| Crystal | System | Method | Remark | E_seg,min (from a substitutional site in bulk MoSi2, negative if bound) [eV] |
|---|---|---|---|---|
| Co substituting for Mo at the coincidence interface of tetragonal MoSi2(110) with Ti-terminated TiN(111) | one solute atom per 0.71 nm², matched at 4:9 surface cells, rotated by 0.1°, TiN strained by 0.9% and 0.6% | r²SCAN | not checked against measurements; an idealized interface, with no sites tried inside the TiN | -1.82 |